Calculated properties

Task: estimate the r²SCAN+rVV10 result for the YCuTe2 (0001) surface (P3m1, No. 156) (remark: may be polar).
Answer: E_surf 0.4 J m⁻²

Q: What does r²SCAN+rVV10 give for the Bi3NbO7 (0 1 -1) surface (P-1, No. 2)?
A: The E_surf is 0.7 J m⁻².

Task: estimate the r2SCAN result for the (110) surface of Y2Ge3 (Immm).
Answer: E_surf 1.0 J m⁻²

Task: estimate the r2SCAN result for the (101) surface of YZn11Al (Imm2).
Answer: E_surf 1.1 J m⁻²

Task: estimate the r²SCAN+rVV10 result for the (20-1) surface of CsIn5S8 (C2/m).
Answer: E_surf 0.4 J m⁻²

Task: estimate the r2SCAN result for the HfTi3N (2 1 1) surface (Pmn2_1, No. 31).
Answer: E_surf 2.2 J m⁻²

Task: estimate the r2SCAN result for the (001) surface of MnCu (P4/mmm).
Answer: E_surf 1.8 J m⁻²

Q: What does r²SCAN+rVV10 give for the InAlO3 (10-12) surface (P6_3/mmc, No. 194)?
A: The E_surf is 1.7 J m⁻².

Task: estimate the r2SCAN result for the KHg(OCN)3 (1 1 0) surface (Pnma, No. 62) (remark: perhaps lowered by a distortion).
Answer: E_surf 0.1 J m⁻²

Task: estimate the r2SCAN result for the 8H-SiC (10-11) surface (P6_3mc, No. 186) (remark: may be polar).
Answer: E_surf 3.7 J m⁻²
Measurements on SiC (hexagonal, P63mc) find a mean surface energy of 3 J/m².

Task: estimate the r2SCAN result for the CaIr2O6 (10-12) surface (P-31m, No. 162) (remark: perhaps lowered by a distortion).
Answer: E_surf 0.9 J m⁻²

Task: estimate the r2SCAN result for the Sc12Ni6In (4 1 1) surface (Im-3, No. 204) (remark: perhaps lowered by a distortion).
Answer: E_surf 1.5 J m⁻²